Simulation summary

[r2SCAN meta-GGA] NiSi2 (Fm-3m, #225), (110) surface plane, no spin: work function = 4.61 eV [experimental value: NiSi2 (Fm-3m): work function 5.03 eV]